Simulation summary

r2SCAN predicts that a nanosheet of Mg₄CaZnCl₁₂ has an E_mix (reference: Mg₂CaCl₆ and Mg₂ZnCl₆ sheets of the same type) of 5.700 meV/atom.